Computed values

At the r2SCAN+DMFT at 600 K with a fixed double counting, paramagnetic level, Be3 Co1 (space group I4/mmm) shows an energy gap from paramagnetic DMFT of 0.0 eV, a DMFT mass enhancement of 1.47, a linear specific-heat coefficient γ (DMFT, per f.u.) of 4.8 mJ/(mol K²), a largest unscreened (instantaneous) local moment along one axis within DMFT of 1.23 μ_B and a max. long-lived local moment m<sub>z</sub> (DMFT, PM phase) of 0.22 μ_B.
According to PBEsol+DMFT at 600 K with a fixed double counting, paramagnetic, Al3 Co2 (space group I4/mmm) has an energy gap from paramagnetic DMFT of 0.0 eV, a DMFT mass enhancement of 1.68, a linear specific-heat coefficient γ (DMFT, per f.u.) of 20.1 mJ/(mol K²), a largest unscreened (instantaneous) local moment along one axis within DMFT of 1.34 μ_B and a max. long-lived local moment m<sub>z</sub> (DMFT, PM phase) of 0.32 μ_B.
At the r2SCAN+DMFT at 600 K with a fixed double counting, paramagnetic level, Fe4 Sn4 Zr3 (space group Pnma) shows an energy gap from paramagnetic DMFT of 0.0 eV, a largest unscreened (instantaneous) local moment along one axis within DMFT of 2.46 μ_B and a local magnetic moment at long times in dynamical mean-field theory of 2.11 μ_B.
According to PBEsol+DMFT at 600 K with a fixed double counting, paramagnetic, Cr3S4-type Co<sub>3</sub>Se<sub>4</sub> (double counting: fixed, bands: pbesol, kelvin: 600) has an energy gap from paramagnetic DMFT of 0.0 eV, a DMFT mass enhancement of 1.45, a linear specific-heat coefficient γ (DMFT, per f.u.) of 14.3 mJ/(mol K²), a max. long-lived local moment m<sub>z</sub> (DMFT, PM phase) of 0.34 μ_B and a largest unscreened (instantaneous) local moment along one axis within DMFT of 1.43 μ_B.
At the r2SCAN+DMFT at 600 K with J = 1 eV and a fixed double counting, paramagnetic level, FeCoB (space group Fmmm) (j: 1.0, double counting: fixed, bands: r2scan, kelvin: 600) shows an energy gap from paramagnetic DMFT of 0.0 eV, a max. long-lived local moment m<sub>z</sub> (DMFT, PM phase) of 1.31 μ_B and a largest unscreened (instantaneous) local moment along one axis within DMFT of 2.14 μ_B.
According to r2SCAN+DMFT at 600 K with a fixed double counting, paramagnetic, Ga2 Mn1 (space group P4/mmm) (double counting: fixed, bands: r2scan, kelvin: 600) has an energy gap from paramagnetic DMFT of 0.0 eV, a max. long-lived local moment m<sub>z</sub> (DMFT, PM phase) of 2.50 μ_B and a largest unscreened (instantaneous) local moment along one axis within DMFT of 2.99 μ_B.
At the r2SCAN+DMFT at 600 K with a fixed double counting, paramagnetic level, Ti2Ni3Zn (space group P-3m1) shows an energy gap from paramagnetic DMFT of 0.0 eV, a DMFT mass enhancement of 1.22, a linear specific-heat coefficient γ (DMFT, per f.u.) of 12.8 mJ/(mol K²), a largest unscreened (instantaneous) local moment along one axis within DMFT of 1.62 μ_B and a max. long-lived local moment m<sub>z</sub> (DMFT, PM phase) of 0.13 μ_B.
At the r2SCAN+DMFT at 600 K with a fixed double counting, paramagnetic level, HfMnGe (space group P-62m) shows an energy gap from paramagnetic DMFT of 0.0 eV, a largest unscreened (instantaneous) local moment along one axis within DMFT of 2.46 μ_B and a max. long-lived local moment m<sub>z</sub> (DMFT, PM phase) of 1.60 μ_B.
According to PBEsol+DMFT at 600 K with a fixed double counting, paramagnetic, Ga1 Mn1 V2 (space group Immm) has an energy gap from paramagnetic DMFT of 0.0 eV, a DMFT mass enhancement of 2.17, a linear specific-heat coefficient γ (DMFT, per f.u.) of 26.7 mJ/(mol K²), a largest unscreened (instantaneous) local moment along one axis within DMFT of 2.38 μ_B and a local magnetic moment at long times in dynamical mean-field theory of 1.33 μ_B.
At the PBEsol+DMFT at 600 K with a fixed double counting, paramagnetic level, kagome Fe<sub>3</sub>Sn<sub>2</sub> (space group R-3m) shows an energy gap from paramagnetic DMFT of 0.0 eV, a DMFT mass enhancement of 4.25, a linear specific-heat coefficient γ (DMFT, per f.u.) of 152.1 mJ/(mol K²), a largest unscreened (instantaneous) local moment along one axis within DMFT of 2.29 μ_B and a max. long-lived local moment m<sub>z</sub> (DMFT, PM phase) of 1.71 μ_B.
According to r2SCAN+DMFT at 600 K with a fixed double counting, paramagnetic, Al4 Co5 Mn1 (space group P4/mmm) has an energy gap from paramagnetic DMFT of 0.0 eV, a largest unscreened (instantaneous) local moment along one axis within DMFT of 3.54 μ_B and a max. long-lived local moment m<sub>z</sub> (DMFT, PM phase) of 3.33 μ_B.
According to PBEsol+DMFT at 600 K with a fixed double counting, paramagnetic, A15 Ti<sub>3</sub>Hg has an energy gap from paramagnetic DMFT of 0.0 eV, a DMFT mass enhancement of 1.26, a linear specific-heat coefficient γ (DMFT, per f.u.) of 13.6 mJ/(mol K²), a largest unscreened (instantaneous) local moment along one axis within DMFT of 1.70 μ_B and a max. long-lived local moment m<sub>z</sub> (DMFT, PM phase) of 0.20 μ_B.